Q: What does DFT (r2SCAN) give for trigonal La2Au12Si7 (P-3, No. 147)?
A: The unscreened plasma frequency is 3.29 eV, the root-mean-square Fermi velocity is 5.23 ×10⁵ m/s, the ρ0λ product is 25.4 ×10⁻¹⁶ Ω m², the minimum plasma energy ħω_p is 2.89 eV, the maximum plasma frequency is 3.96 eV and the resistivity–mean free path product along the best axis is 18.1 ×10⁻¹⁶ Ω m².

Q: What does DFT (r2SCAN) give for tetragonal Ta3RhPt2 (P4/mmm, No. 123)?
A: The unscreened plasma frequency is 6.15 eV, the root-mean-square Fermi velocity is 6.09 ×10⁵ m/s, the ρ0λ product is 8.46 ×10⁻¹⁶ Ω m², the minimum plasma energy ħω_p is 5.09 eV, the maximum plasma frequency is 6.61 eV and the resistivity–mean free path product along the best axis is 7.21 ×10⁻¹⁶ Ω m².

Q: What does DFT (r2SCAN) give for hexagonal UAuSi (P-6m2, No. 187)?
A: The unscreened plasma frequency is 2.33 eV, the root-mean-square Fermi velocity is 2.48 ×10⁵ m/s, the ρ0λ product is 23.4 ×10⁻¹⁶ Ω m², the minimum plasma energy ħω_p is 1.81 eV, the maximum plasma frequency is 3.12 eV and the resistivity–mean free path product along the best axis is 13.8 ×10⁻¹⁶ Ω m².

Task: estimate the DFT (r2SCAN) result for orthorhombic WRuRhIr (Pmmm, No. 47).
Answer: unscreened plasma frequency 5.76 eV, root-mean-square Fermi velocity 6.77 ×10⁵ m/s, ρ0λ product 10.7 ×10⁻¹⁶ Ω m², minimum plasma energy ħω_p 5.51 eV, maximum plasma frequency 6.14 eV and resistivity–mean free path product along the best axis 9.55 ×10⁻¹⁶ Ω m²

Q: What does r²SCAN+rVV10 give for monoclinic PdV2Se2S4 (C2/m, No. 12)?
A: The unscreened plasma frequency is 2.12 eV, the root-mean-square Fermi velocity is 3.97 ×10⁵ m/s, the ρ0λ product is 46.6 ×10⁻¹⁶ Ω m², the minimum plasma energy ħω_p is 0.59 eV, the maximum plasma frequency is 3.35 eV and the resistivity–mean free path product along the best axis is 20.5 ×10⁻¹⁶ Ω m².

Task: estimate the DFT (r2SCAN) result for tetragonal Y2AgZn7 (P-4m2, No. 115).
Answer: unscreened plasma frequency 5.91 eV, root-mean-square Fermi velocity 6.92 ×10⁵ m/s, ρ0λ product 10.2 ×10⁻¹⁶ Ω m², minimum plasma energy ħω_p 5.41 eV, maximum plasma frequency 6.15 eV and resistivity–mean free path product along the best axis 9.12 ×10⁻¹⁶ Ω m²

Task: estimate the DFT (r2SCAN) result for HgTl2Pb2 (I4/mmm).
Answer: unscreened plasma frequency 6.73 eV, root-mean-square Fermi velocity 11.4 ×10⁵ m/s, ρ0λ product 13.2 ×10⁻¹⁶ Ω m², minimum plasma energy ħω_p 6.56 eV, maximum plasma frequency 6.82 eV and resistivity–mean free path product along the best axis 12.6 ×10⁻¹⁶ Ω m²

Q: What does DFT (r2SCAN) give for monoclinic YMn8Fe4 (Cm, No. 8)?
A: The unscreened plasma frequency is 1.66 eV, the root-mean-square Fermi velocity is 1.43 ×10⁵ m/s, the ρ0λ product is 27.5 ×10⁻¹⁶ Ω m², the minimum plasma energy ħω_p is 1.30 eV, the maximum plasma frequency is 2.07 eV and the resistivity–mean free path product along the best axis is 18.7 ×10⁻¹⁶ Ω m².

Q: What does DFT (r2SCAN) give for orthorhombic CaIrAl (Pbcm, No. 57)?
A: The unscreened plasma frequency is 3.19 eV, the root-mean-square Fermi velocity is 4.60 ×10⁵ m/s, the ρ0λ product is 23.6 ×10⁻¹⁶ Ω m², the minimum plasma energy ħω_p is 1.87 eV, the maximum plasma frequency is 3.95 eV and the resistivity–mean free path product along the best axis is 16.8 ×10⁻¹⁶ Ω m².

Task: estimate the r²SCAN+rVV10 result for monoclinic Ag5Br6 (C2/m, No. 12).
Answer: unscreened plasma frequency 1.84 eV, root-mean-square Fermi velocity 3.00 ×10⁵ m/s, ρ0λ product 48.4 ×10⁻¹⁶ Ω m², minimum plasma energy ħω_p 0.61 eV, maximum plasma frequency 2.92 eV and resistivity–mean free path product along the best axis 20.4 ×10⁻¹⁶ Ω m²

Task: estimate the DFT (r2SCAN) result for tetragonal MgRhZn2 (P4/mmm, No. 123).
Answer: unscreened plasma frequency 6.43 eV, root-mean-square Fermi velocity 7.06 ×10⁵ m/s, ρ0λ product 8.91 ×10⁻¹⁶ Ω m², minimum plasma energy ħω_p 5.64 eV, maximum plasma frequency 6.80 eV and resistivity–mean free path product along the best axis 8.57 ×10⁻¹⁶ Ω m²

Q: What does r²SCAN+rVV10 give for cubic NiBi3 (Im-3, No. 204)?
A: The unscreened plasma frequency is 3.80 eV, the root-mean-square Fermi velocity is 5.21 ×10⁵ m/s and the ρ0λ product is 19.3 ×10⁻¹⁶ Ω m².

Task: estimate the DFT (r2SCAN) result for rhombohedral CaPdCuZn (R3m, No. 160).
Answer: unscreened plasma frequency 6.40 eV, root-mean-square Fermi velocity 8.90 ×10⁵ m/s, ρ0λ product 11.0 ×10⁻¹⁶ Ω m², minimum plasma energy ħω_p 4.69 eV, maximum plasma frequency 7.10 eV and resistivity–mean free path product along the best axis 9.26 ×10⁻¹⁶ Ω m²

Task: estimate the DFT (r2SCAN) result for hexagonal Ta4C2AsP (P-6m2, No. 187).
Answer: unscreened plasma frequency 5.51 eV, root-mean-square Fermi velocity 7.36 ×10⁵ m/s, ρ0λ product 12.4 ×10⁻¹⁶ Ω m², minimum plasma energy ħω_p 5.31 eV, maximum plasma frequency 5.88 eV and resistivity–mean free path product along the best axis 12.0 ×10⁻¹⁶ Ω m²

Q: What does r²SCAN+rVV10 give for monoclinic Ra3Mg2As4 (C2/m, No. 12)?
A: The unscreened plasma frequency is 0.48 eV, the root-mean-square Fermi velocity is 2.44 ×10⁵ m/s, the ρ0λ product is 552 ×10⁻¹⁶ Ω m², the minimum plasma energy ħω_p is 0.18 eV, the maximum plasma frequency is 0.59 eV and the resistivity–mean free path product along the best axis is 390 ×10⁻¹⁶ Ω m².

Q: What does DFT (r2SCAN) give for SrNiIn3 (I4mm)?
A: The unscreened plasma frequency is 5.08 eV, the root-mean-square Fermi velocity is 6.74 ×10⁵ m/s, the ρ0λ product is 13.6 ×10⁻¹⁶ Ω m², the minimum plasma energy ħω_p is 5.02 eV, the maximum plasma frequency is 5.12 eV and the resistivity–mean free path product along the best axis is 13.0 ×10⁻¹⁶ Ω m².

Q: What does r²SCAN+rVV10 give for monoclinic La2YScSb4 (P2/m, No. 10)?
A: The unscreened plasma frequency is 1.63 eV, the root-mean-square Fermi velocity is 5.24 ×10⁵ m/s, the ρ0λ product is 100 ×10⁻¹⁶ Ω m², the minimum plasma energy ħω_p is 1.55 eV, the maximum plasma frequency is 1.78 eV and the resistivity–mean free path product along the best axis is 86.9 ×10⁻¹⁶ Ω m².

Task: estimate the DFT (r2SCAN) result for monoclinic Rh4Si3As (Pm, No. 6).
Answer: unscreened plasma frequency 3.40 eV, root-mean-square Fermi velocity 5.84 ×10⁵ m/s, ρ0λ product 26.5 ×10⁻¹⁶ Ω m², minimum plasma energy ħω_p 1.65 eV, maximum plasma frequency 5.16 eV and resistivity–mean free path product along the best axis 12.4 ×10⁻¹⁶ Ω m²

Task: estimate the DFT (r2SCAN) result for monoclinic Sc2TiNbN4 (P2/m, No. 10).
Answer: unscreened plasma frequency 5.55 eV, root-mean-square Fermi velocity 5.94 ×10⁵ m/s, ρ0λ product 10.1 ×10⁻¹⁶ Ω m², minimum plasma energy ħω_p 4.80 eV, maximum plasma frequency 5.90 eV and resistivity–mean free path product along the best axis 9.09 ×10⁻¹⁶ Ω m²

Task: estimate the DFT (r2SCAN) result for hexagonal Ti4SnSbN2 (P-6m2, No. 187).
Answer: unscreened plasma frequency 4.44 eV, root-mean-square Fermi velocity 4.16 ×10⁵ m/s, ρ0λ product 11.6 ×10⁻¹⁶ Ω m², minimum plasma energy ħω_p 2.77 eV, maximum plasma frequency 5.08 eV and resistivity–mean free path product along the best axis 8.81 ×10⁻¹⁶ Ω m²

Q: What does DFT (r2SCAN) give for Sc4Ni3Pt (R-3m)?
A: The unscreened plasma frequency is 5.73 eV, the root-mean-square Fermi velocity is 5.54 ×10⁵ m/s, the ρ0λ product is 8.65 ×10⁻¹⁶ Ω m², the minimum plasma energy ħω_p is 5.68 eV, the maximum plasma frequency is 5.83 eV and the resistivity–mean free path product along the best axis is 8.48 ×10⁻¹⁶ Ω m².

Q: What does DFT (r2SCAN) give for orthorhombic CoPt3 (Pmmm, No. 47)?
A: The unscreened plasma frequency is 6.12 eV, the root-mean-square Fermi velocity is 4.91 ×10⁵ m/s, the ρ0λ product is 7.45 ×10⁻¹⁶ Ω m², the minimum plasma energy ħω_p is 5.00 eV, the maximum plasma frequency is 7.22 eV and the resistivity–mean free path product along the best axis is 5.52 ×10⁻¹⁶ Ω m².

Task: estimate the DFT (r2SCAN) result for tetragonal CoRu3Ga4 (P4/mmm, No. 123).
Answer: unscreened plasma frequency 5.09 eV, root-mean-square Fermi velocity 4.03 ×10⁵ m/s, ρ0λ product 9.30 ×10⁻¹⁶ Ω m², minimum plasma energy ħω_p 3.77 eV, maximum plasma frequency 5.64 eV and resistivity–mean free path product along the best axis 7.78 ×10⁻¹⁶ Ω m²

Q: What does DFT (r2SCAN) give for Ti4W (P21/m)?
A: The unscreened plasma frequency is 2.32 eV, the root-mean-square Fermi velocity is 1.69 ×10⁵ m/s, the ρ0λ product is 17.1 ×10⁻¹⁶ Ω m², the minimum plasma energy ħω_p is 2.21 eV, the maximum plasma frequency is 2.40 eV and the resistivity–mean free path product along the best axis is 15.3 ×10⁻¹⁶ Ω m².